Simulation summary

CaCoO2 in P4/mmm, +2% uniaxial strain along [100], other dimensions held by PBEsol => magnetic moment per atom 0.52 μB per atom
GeHfO8Si2 in Cmm2 by SevenNet-0+D3(BJ) (machine-learned potential) => volume per atom 9.5 Å³ per atom
Bi3Cs5Sr2 in I4/mmm by r2SCAN (remark: doubtful: the gap is so narrow that the bands may be inverted) => conduction-band effective mass 0.18 m0
CaGa6 in Pm-3m by PBEsol => formation enthalpy 0.20 eV atom⁻¹
zirconium mononitride in P6_3/mmc, -3% uniaxial deformation along [1-100] by PW91 => density of states N(E) averaged over approximately EF ± 0.2 eV 0.288 states/eV per atom, elastic strain energy 14.89 meV atom⁻¹, uniaxial stress (+ tensile, − compressive) -12.93 GPa
Co2NI in P3m1 by PBEsol => lattice parameter a 3.282 Å
ordered Ge0.8125Si0.1875 in Cm by HSE06@PBE => calculated Eg 0.70 eV
C4Cr3Nb in C2/m, AFM, alternating (010) planes by rev-vdW-DF2 => density of states N(E) averaged over approximately EF ± 0.4 eV 0.797 states/eV per atom, highest spin magnetic moment among all atomic sites 1.549 μB